r²SCAN predicts that zirconium oxide phosphate (Zr2O(PO4)2) [Cmce, no. 64] has a shear modulus of 65.7 GPa, a Young's modulus of 173 GPa, a Poisson ratio of 0.32, a density of 3.73 g/cm³, a hydrostatic bulk modulus of 159 GPa and a universal anisotropy index of 0.74.
r2SCAN+rVV10 predicts that ordered Mg0.5Hg0.5Se [Pna21, no. 33] has a shear modulus of 14.2 GPa, a Young's modulus of 39.0 GPa, a Poisson ratio of 0.37, a density of 5.79 g/cm³, a hydrostatic bulk modulus of 51.3 GPa and a universal anisotropy index of 0.26.
r²SCAN predicts that Sc3Ir4Al8 [Fm-3m] has a shear modulus of 86.1 GPa, a Young's modulus of 219 GPa, a Poisson ratio of 0.27, a density of 7.91 g/cm³, a hydrostatic bulk modulus of 160 GPa and a universal anisotropy index of 0.44.
r²SCAN predicts that VMnRuSi [F-43m, no. 216] has a shear modulus of 144 GPa, a Young's modulus of 368 GPa, a Poisson ratio of 0.28, a density of 8.16 g/cm³, a hydrostatic bulk modulus of 279 GPa and a universal anisotropy index of 0.03.
r²SCAN predicts that Ca4RhCu3 [Pmm2, no. 25] has a shear modulus of 21.3 GPa, a Young's modulus of 54.9 GPa, a Poisson ratio of 0.29, a density of 4.06 g/cm³, a hydrostatic bulk modulus of 43.0 GPa and a universal anisotropy index of 0.23.
r²SCAN gives La2RhIr3Si4 [P-4m2, no. 115] a shear modulus of 102 GPa, a Young's modulus of 249 GPa, a Poisson ratio of 0.22, a density of 10.1 g/cm³, a hydrostatic bulk modulus of 143 GPa and a universal anisotropy index of 0.47.
r²SCAN gives BaPdSn [P213, no. 198] a shear modulus of 16.2 GPa, a Young's modulus of 43.8 GPa, a Poisson ratio of 0.36, a density of 6.57 g/cm³, a hydrostatic bulk modulus of 50.8 GPa and a universal anisotropy index of 0.03.
r²SCAN gives VPd4Au3 [I4/mmm, no. 139] a shear modulus of 50.6 GPa, a Young's modulus of 138 GPa, a Poisson ratio of 0.36, a density of 14 g/cm³, a hydrostatic bulk modulus of 168 GPa and a universal anisotropy index of 0.72.
r²SCAN gives HfZrCSe [P63mc, no. 186] a shear modulus of 115 GPa, a Young's modulus of 280 GPa, a Poisson ratio of 0.21, a density of 9.25 g/cm³, a hydrostatic bulk modulus of 163 GPa and a universal anisotropy index of 0.06.
r²SCAN predicts that Hf4SiN3 [P63/mmc, no. 194] has a shear modulus of 121 GPa, a Young's modulus of 308 GPa, a Poisson ratio of 0.27, a density of 12.3 g/cm³, a hydrostatic bulk modulus of 224 GPa and a universal anisotropy index of 0.33.
r²SCAN gives ScPdIn2 [Cmcm, no. 63] a shear modulus of 36.2 GPa, a Young's modulus of 96.5 GPa, a Poisson ratio of 0.33, a density of 7.70 g/cm³, a hydrostatic bulk modulus of 97.3 GPa and a universal anisotropy index of 1.6.
r²SCAN gives Hf2FePtSb2 [I-42d] a shear modulus of 75.8 GPa, a Young's modulus of 195 GPa, a Poisson ratio of 0.29, a density of 11.9 g/cm³, a hydrostatic bulk modulus of 153 GPa and a universal anisotropy index of 0.01.
r²SCAN predicts that MgNbPd4 [C2/m, no. 12] has a shear modulus of 56.1 GPa, a Young's modulus of 151 GPa, a Poisson ratio of 0.34, a density of 9.67 g/cm³, a hydrostatic bulk modulus of 161 GPa and a universal anisotropy index of 1.4.
r²SCAN gives Zr8Ru3Zn [P4/mmm] a shear modulus of 60.1 GPa, a Young's modulus of 156 GPa, a Poisson ratio of 0.30, a density of 7.83 g/cm³, a hydrostatic bulk modulus of 130 GPa and a universal anisotropy index of 0.28.
r²SCAN gives ordered Mg0.5Cd0.5S [Pmn21, no. 31] a shear modulus of 19.7 GPa, a Young's modulus of 52.6 GPa, a Poisson ratio of 0.34, a density of 3.79 g/cm³, a hydrostatic bulk modulus of 52.9 GPa and a universal anisotropy index of 1.9.
r²SCAN gives Y2MgS4 [Cmc21, no. 36] a shear modulus of 37.7 GPa, a Young's modulus of 96.8 GPa, a Poisson ratio of 0.29, a density of 3.62 g/cm³, a hydrostatic bulk modulus of 74.9 GPa and a universal anisotropy index of 0.45. As measured, it has a density of 3.63 g/cm³ (MnY2S4 type, X-ray).
r²SCAN predicts that MgV6Ge6 [P6/mmm, no. 191] has a shear modulus of 88.0 GPa, a Young's modulus of 219 GPa, a Poisson ratio of 0.25, a density of 6.44 g/cm³, a hydrostatic bulk modulus of 144 GPa and a universal anisotropy index of 0.05.
r²SCAN gives Ni6ZnSn [P-6m2, no. 187] a shear modulus of 75.0 GPa, a Young's modulus of 198 GPa, a Poisson ratio of 0.32, a density of 9.38 g/cm³, a hydrostatic bulk modulus of 184 GPa and a universal anisotropy index of 0.19.
r²SCAN gives YMgPd4Sn2 [R-3m, no. 166] a shear modulus of 35.0 GPa, a Young's modulus of 95.2 GPa, a Poisson ratio of 0.36, a density of 8.89 g/cm³, a hydrostatic bulk modulus of 111 GPa and a universal anisotropy index of 1.0.
r²SCAN gives YCoSb2 [P4/nmm, no. 129] a shear modulus of 43.9 GPa, a Young's modulus of 111 GPa, a Poisson ratio of 0.26, a density of 7.29 g/cm³, a hydrostatic bulk modulus of 77.2 GPa and a universal anisotropy index of 0.12.
r²SCAN predicts that V4W3Mo4 [C2/m] has a shear modulus of 98.1 GPa, a Young's modulus of 261 GPa, a Poisson ratio of 0.33, a density of 11.6 g/cm³, a hydrostatic bulk modulus of 259 GPa and a universal anisotropy index of 0.40.
r²SCAN gives Rb2HgO2 [I4/mmm] a shear modulus of 12.6 GPa, a Young's modulus of 33.1 GPa, a Poisson ratio of 0.31, a density of 5.50 g/cm³, a hydrostatic bulk modulus of 27.3 GPa and a universal anisotropy index of 1.1.
r2SCAN+rVV10 gives Ba3Ni2Sb4 [C2/m, no. 12] a shear modulus of 20.9 GPa, a Young's modulus of 52.3 GPa, a Poisson ratio of 0.25, a density of 5.93 g/cm³, a hydrostatic bulk modulus of 32.4 GPa and a universal anisotropy index of 0.73.
r²SCAN predicts that Zr5PtZn4 [P4/mmm] has a shear modulus of 36.3 GPa, a Young's modulus of 99.1 GPa, a Poisson ratio of 0.37, a density of 8.23 g/cm³, a hydrostatic bulk modulus of 124 GPa and a universal anisotropy index of 1.9.